Computed values

## Mg3Cd3Zn4Sn2 (space group I4/mmm)
r2SCAN+rVV10 results
remark: doubtful: the cell and its end members may not have kept one structure
mixing energy relative to Mg3Zn2Sn and Cd3Zn2Sn in the P4/mmm structure: -7.914 meV per atom